Computed values

InAlAsBi in Pmm2, orthorhombic, -2% biaxial strain in the (100) plane / r2SCAN0 / calculated minimum direct band gap 1.106 eV
Ba₃HfTi₂O₉ in Amm2, orthorhombic / hybrid DFT (HSE06) / calculated minimum direct band gap 4.447 eV